At the GGA-PBEsol level, Pt3CaO4 (space group No. 223) shows an electronic DOS in a window of about ±0.4 eV centered on the Fermi energy of 0.243 states/eV per atom.